Q: What does r2SCAN meta-GGA give for In4NiYb [Cmcm, No. 63]?
A: The average Bader charge of Yb is 1.35 e, the average Bader charge of Ni is -0.69 e and the average Bader charge of In is -0.17 e.

Q: What does r2SCAN meta-GGA give for Ag4CaIn4 [I4/m, No. 87]?
A: The average Bader charge of Ca is 1.42 e, the average Bader charge of Ag is -0.45 e and the average Bader charge of In is 0.10 e.

Task: estimate the r2SCAN meta-GGA result for Y2Pd4Au3 [C2/m].
Answer: average Bader charge of Y 1.81 e, average Bader charge of Pd -0.46 e and average Bader charge of Au -0.59 e

Q: What does r2SCAN+rVV10 give for Cl6In5K [C2/m, No. 12]?
A: The average Bader charge of K is 0.84 e, the average Bader charge of In is 0.75 e and the average Bader charge of Cl is -0.77 e.

Q: What does r2SCAN meta-GGA give for GaNiSb [F-43m, No. 216]?
A: The average Bader charge of Ni is -0.42 e, the average Bader charge of Ga is 0.39 e and the average Bader charge of Sb is 0.03 e.

Q: What does r2SCAN+rVV10 give for Cu2Rb2Te4Zr [C222, No. 21]?
A: The average Bader charge of Rb is 0.79 e, the average Bader charge of Cu is 0.13 e, the average Bader charge of Zr is 1.64 e and the average Bader charge of Te is -0.87 e.

Task: estimate the r2SCAN meta-GGA result for GeNi2Sc2 [C2/c, No. 15].
Answer: average Bader charge of Sc 1.53 e, average Bader charge of Ni -1.05 e and average Bader charge of Ge -0.96 e

Q: What does r2SCAN meta-GGA give for Ca3Ni2Si4 [C2/m, No. 12]?
A: The average Bader charge of Ca is 1.36 e, the average Bader charge of Ni is -0.97 e and the average Bader charge of Si is -0.53 e.

Task: estimate the r2SCAN meta-GGA result for In4NaRb [P6/mmm, No. 191].
Answer: average Bader charge of Rb 0.73 e, average Bader charge of Na 0.82 e and average Bader charge of In -0.39 e

Task: estimate the r2SCAN+U result for iron(III) hydrogen pyrophosphate [P21/c, No. 14].
Answer: average Bader charge of Fe 2.07 e, average Bader charge of H 0.66 e, average Bader charge of P 3.90 e and average Bader charge of O -1.50 e

Task: estimate the r2SCAN+rVV10 result for HSSeU [R3m, No. 160].
Answer: average Bader charge of U 2.04 e, average Bader charge of H -0.47 e, average Bader charge of Se -0.70 e and average Bader charge of S -0.86 e

Q: What does r2SCAN+rVV10 give for CsCuCm2S4 [Cmcm]?
A: The average Bader charge of Cs is 0.78 e, the average Bader charge of Cu is 0.47 e, the mean net Bader charge per curium atom is 1.83 e and the average Bader charge of S is -1.23 e.

Task: estimate the r2SCAN meta-GGA result for MoTa2 [P4/mmm, No. 123].
Answer: average Bader charge of Ta 0.29 e and average Bader charge of Mo -0.58 e

Task: estimate the r2SCAN+U result for CoTiRuO6 [P-31c].
Answer: average Bader charge of Co 1.57 e, average Bader charge of Ti 2.36 e, average Bader charge of Ru 2.17 e and average Bader charge of O -1.02 e

Q: What does r2SCAN meta-GGA give for La3Pt4Au2 [C2/m]?
A: The average Bader charge of La is 1.69 e, the average Bader charge of Pt is -0.95 e and the average Bader charge of Au is -0.64 e.

Task: estimate the r2SCAN+rVV10 result for I6LaNa2Tl [R3, No. 146].
Answer: average Bader charge of Na 0.87 e, average Bader charge of Tl 0.62 e, average Bader charge of La 1.90 e and average Bader charge of I -0.71 e